DFT results

- reaction Ni(CH2CHCH2)(Cp)* → Ni(CH2CHCH2)* + (Cp)* on Al/Ni-terminated NiAl(110) precovered with 2.1 CH2CHCH2 per nm², 0.94 nm² cell: harmonic transition-state theory on optB88-vdW//rev-vdW-DF2 (remark: the same calculation in rev-vdW-DF2 missed its lab check on clean surfaces' barriers; a lower path may have been missed; DFT didn't follow the whole path; may be too fast, as any rise to the separated fragments isn't counted) log10 of the forward rate constant in s⁻¹ (200 °C) 2.7, log10 of the forward rate constant in s⁻¹ (300 °C) 4.7, log10 of the forward rate constant in s⁻¹ (400 °C) 6.0, log10 of the reaction probability per collision from the gas (300 °C, if the layer doesn't block it) -5.2
- α-cristobalite SiO2(101) terminated by 4.9 non-geminal single silanol groups per nm², reaction O-Hf(C5H5)(NMe2)2* + H2S → O-Hf(C5H5)(NMe2)(SH)* + HNMe2 (co-reactant's ligand exchange; following O-H* + HfCp(NMe2)3 → O-Hf(C5H5)(NMe2)2* + HNMe2; the grafted Hf is bonded to one O of the surface), 1.63 nm² cell: transition-state theory on rev-vdW-DF2//r2SCAN+rVV10 (remark: r2SCAN+rVV10 missed its lab check on barriers; a lower path may exist) log10 of the rate constant of crossing the barrier in s⁻¹ (from the adsorbed state, 300 °C) 7.3, log10 of the rate constant of crossing the barrier in s⁻¹ (from the adsorbed state, 400 °C) 8.1
- gas-phase reaction NH2I → NH2 + I: a collision-limit estimate on ωB97M-V//PBE0-D3(BJ) (remark: not checked against measurements) log10 of an upper bound on the high-pressure rate constant in s⁻¹ (200 °C) -3.1, log10 of an upper bound on the high-pressure rate constant in s⁻¹ (300 °C) 0.3, log10 of an upper bound on the high-pressure rate constant in s⁻¹ (400 °C) 2.6
- NH2/NH-terminated β-Si3N4(0001) with 6.0 NH2 nm⁻² and 6.0 NH nm⁻², surface N atom (bonded to 2 H and Si, and to Hf of the adsorbate; donating an H bond to N; 0.1 Å above the adsorbate-free surface's top heavy atom; one of 3 alike) beside the adsorbed product of the step Hf-N-H* + AlCl3 → Hf-N-AlCl2* + HCl (earlier: HfCl4 binds at N-H and loses Cl as HCl, then NH3 replaces the grafted group's Cl with NH2, releasing HCl (three times)), coverage 0.67 per nm²: r2SCAN ΔSCF on r2SCAN+rVV10 geometries (remark: its lab check passed, but had no case like this; the product may have lower forms) core-level N 1s binding energy (from the vacuum level of the adsorbate-free surface, calibrated to one measured line) 402.22 eV, core-level N 1s binding-energy shift (relative to the substrate's own line) 1.80 eV, initial-state part of the N 1s shift (relative to the substrate's own line) 1.10 eV, final-state (screening) part of the N 1s shift (relative to the substrate's own line) 0.70 eV
- ring-opening reaction of cyclo[CH(O)CHCHCHCH]* to adsorbed CHCHCHCHCHO over Co(0001): rev-vdW-DF2 (remark: not checked against measurements) reaction energy (each species adsorbed separately) -0.24 eV
- decomposition of adsorbed CH3CH(CH3)NC(CH3)NC(CH2)CH3 to adsorbed CH3CH(CH3)NC(CH3)N and adsorbed CH3CCH2 on Al-terminated θ-CuAl2(001): r2SCAN+rVV10//rev-vdW-DF2 (remark: the same calculation in rev-vdW-DF2 missed its lab check) activation barrier from the adsorbed reactant 1.02 eV
- wurtzite GaN (P63mc), B on Ga's site next to interstitial N, charge +1, spin 1, about Cs symmetry, nucleus: Ga with 4 N at 1.96 to 2.03 Å, 3.37 Å from the atom with the most spin: r2SCAN on HSE06 geometries (remark: the isotropic part lacks core polarization; in a test radical the isotropic part was over 25% off the all-electron value) isotropic ⁶⁹Ga hyperfine coupling a -11.2 MHz, axial ⁶⁹Ga hyperfine coupling b (A∥ = a + 2b) 0.98 MHz
- conversion of adsorbed RhCl(CO)2 and adsorbed aluminum into adsorbed Rh(CO)2 and adsorbed AlCl on Rh(211): optB88-vdW//rev-vdW-DF2 (remark: this method puts whole depositions too far uphill) reaction energy (each species adsorbed separately) -0.50 eV
- gas-phase dissociative electron attachment e⁻ + SiH3(nPr) → SiH3⁻ + nPr: r2SCAN-D4//ωB97X-D3(BJ) (remark: not checked against measurements) thermochemical threshold energy at 0 K 1.99 eV
- electron ionization of gaseous MnI with loss of a neutral iodine atom to leave Mn⁺ + 2e⁻: r2SCAN-D4//ωB97X-D3(BJ) (remark: not checked against measurements; includes a large, rough spin-orbit shift) thermochemical threshold energy at 0 K 9.77 eV
- CH4 adsorption complex on an isolated two-dimensional WSe2 single layer, coverage 0.66 per nm², intact: r2SCAN+rVV10 shortest nonbonded distance from adsorbate H to surface Se 3.44 Å, largest change in C-H bond length on adsorption 0.002 Å
- Mo(110) (clean surface), ordered monolayer of the carboxylic acid C13H23F3O2 (R-COOH → RCOO* + ½ H2, R = 12,12,12-trifluorododecyl), 4.09 molecules per nm², 2 per cell: r2SCAN+rVV10 on rev-vdW-DF2 geometries (remark: this kind of calculation missed its lab check; such changes were mostly too negative; a carboxylate has bent over, and binds through its carbon too) change in work function on coating 0.33 eV